With r²SCAN, we obtain for Ni21Zr8 in No. 2 a formation energy of -0.4 eV per atom.
Calculations on ordered RhGe0.25Si0.75 in No. 6 with r²SCAN yield a formation energy of -0.8 eV per atom.
Calculations on Ce3Cs4S8Y in No. 166 with r2SCAN+rVV10 yield a formation energy of -2.1 eV per atom.
Calculations on Zr(BH4)4 in P-43m with r2SCAN+rVV10 yield a formation energy of -0.2 eV per atom.
With r²SCAN, we obtain for AcK2O4Sr in No. 10 a formation energy of -2.4 eV per atom.
With r2SCAN+rVV10, we obtain for Br5Ca4Ge in No. 12 a formation energy of -1.9 eV per atom.
With r2SCAN+rVV10, we obtain for Br4I2K2Th in No. 139 a formation energy of -1.8 eV per atom.
Calculations on Sr2MgGa2As4 in C2/m with r²SCAN yield a formation energy of -0.8 eV per atom.
With r2SCAN+rVV10, we obtain for As2La6Sb3Se in No. 12 a formation energy of -1.8 eV per atom.
Calculations on Cu3Pd4Pt in No. 51 with r²SCAN yield a formation energy of -0.1 eV per atom.
With r2SCAN+rVV10, we obtain for LaYSbTe in R3m a formation energy of -1.6 eV per atom.
Calculations on AlRhZr in No. 189 with r²SCAN yield a formation energy of -0.9 eV per atom.
Calculations on Ba2Bi4In2La in No. 12 with r2SCAN+rVV10 yield a formation energy of -0.8 eV per atom.
Calculations on BrCuN in No. 14 with r2SCAN+rVV10 yield a formation energy of -0.2 eV per atom.
With r2SCAN+rVV10, we obtain for Laves phase Bi2Rb a formation energy of -0.4 eV per atom.
Calculations on CdMg3RbSb3 in No. 25 with r2SCAN+rVV10 yield a formation energy of -0.5 eV per atom.
With r²SCAN, we obtain for Y2ScAg6 in C2/m a formation energy of -0.2 eV per atom.
With r²SCAN, we obtain for Cr13Mn2S20 in No. 2 a formation energy of -1.0 eV per atom.
Calculations on InNiTb in No. 189 with r²SCAN yield a formation energy of -0.6 eV per atom.
Calculations on C5H16NO5P in No. 2 with r2SCAN+rVV10 yield a formation energy of -0.7 eV per atom.
Calculations on CsCrUO6(OH)·H2O in No. 14 with r²SCAN yield a formation energy of -2.1 eV per atom.
With r²SCAN, we obtain for Ag4Ga5In2 in No. 71 a formation energy of 0.1 eV per atom.
Calculations on C15H9F5N2O2 in No. 2 with r2SCAN+rVV10 yield a formation energy of -0.4 eV per atom.
With r2SCAN+rVV10, we obtain for YTe in P63/mmc a formation energy of -1.6 eV per atom.
Calculations on HgSr4Tl3 in No. 139 with r²SCAN yield a formation energy of -0.5 eV per atom.
With r2SCAN+rVV10, we obtain for NaSrGaP2 in C2/m a formation energy of -0.8 eV per atom.
Calculations on Ga3Ni4Si in No. 146 with r²SCAN yield a formation energy of -0.4 eV per atom.
Calculations on Cu3NiSe4 in No. 215 with r²SCAN yield a formation energy of -0.2 eV per atom.
Calculations on S6Ta2W in No. 12 with r2SCAN+rVV10 yield a formation energy of -1.0 eV per atom.
Calculations on La2PdPt3Sb4 in P-4m2 with r²SCAN yield a formation energy of -1.0 eV per atom.
Calculations on Ag3IS3Te in No. 160 with r2SCAN+rVV10 yield a formation energy of -0.1 eV per atom.
Calculations on Na3Pa2NpTe6 in C2/m with r2SCAN+rVV10 yield a formation energy of -1.2 eV per atom.